First-principles data

Formula	Space group	Method	Remark	Result
RuI3	P-31m	r²SCAN	-	density of states within about 0.2 eV of the Fermi energy 0.796 states/eV per atom; spin polarisation near the Fermi level -73.91 %; largest local magnetic moment (spin contribution) 0.632 μB
GaHgTe2	I4/mcm	GGA-PBEsol	without LO-TO splitting	highest optical phonon frequency at Γ 216 cm^-1
Sn3TiS7Te	P3m1	MS0	doubtful: the average over energy may be far from the value at the Fermi level itself, and can even change the other way	density of states within about 0.4 eV of the Fermi energy 0.266 states/eV per atom
Pd8PtCo2	C2/m	EAM (force field)	-	atomic volume 14 Å³ per atom